First-principles data

H abstraction from BH₃* forming BH₂* and H* on Rh(111) functionalized with 1.9 acac per nm², 1.57 nm² cell, acac: acetylacetonate by optB88-vdW//rev-vdW-DF2 (remark: the same calculation in rev-vdW-DF2 missed its lab check on clean surfaces' barriers) -> reaction barrier measured from the adsorbed reactant 0.10 eV, reverse Ea relative to isolated adsorbed products 0.16 eV
reaction AlH(CH3)2* → AlH(CH3)* + CH3* on Al-terminated θ-CuAl2(001) precovered with 1.1 iPr-amd per nm², 1.83 nm² cell, iPr-amd: N,N'-diisopropylacetamidinate by RPBE//rev-vdW-DF2 -> reaction barrier measured from the adsorbed reactant 0.21 eV, reverse Ea relative to isolated adsorbed products 0.54 eV, apparent activation barrier, referenced to the gas-phase reactant -0.34 eV
CH₃CH(CH₃)OH* → CH₃C(CH₃)OH* + H* on Ru(0001) with 1.3 1,5-cyclooctadiene molecules per nm² preadsorbed, 1.59 nm² cell, cod: 1,5-cyclooctadiene by RPBE//rev-vdW-DF2 (remark: the reactant is unbound in this method, so this means little) -> reaction barrier measured from the adsorbed reactant 1.14 eV
surface reaction SiH₃Cl_ad → SiH₂Cl_ad + H_ad on Si-terminated MoSi₂(112) (tetragonal phase) in the presence of 5.6 coadsorbed I per nm², surface cell area 1.24 nm² by r²SCAN+rVV10//rev-vdW-DF2 (remark: the same calculation in rev-vdW-DF2 missed its lab check on clean surfaces' barriers; the surface itself rearranges; the layer rearranges into a higher form than its reference, and a lower one may exist; the search may have missed a lower arrangement of the layer) -> reaction barrier measured from the adsorbed reactant 1.15 eV, apparent activation barrier, referenced to the gas-phase reactant 0.93 eV